First-principles data

Formula	Symmetry	Case	Method	Result
ZrAgAl	Amm2	-	HSE06 hybrid DFT	computed band gap 0.00 eV
Sc₂PBi	No. 194	biaxially strained by +1% in the (112̄0) plane	GGA-PBEsol	mean atomic volume 21.7 Å³/atom
Cs2Sn2Cl5I	Amm2	-1% biaxial strain in the (001) plane	MACE-MPA-0 (machine-learned potential)	lowest zone-centre optic mode frequency (negative when imaginary) -58.32 cm-1
Cu3NbS3Se	R3m	-	GW (G0W0@r2SCAN)	computed minimum vertical band gap 2.892 eV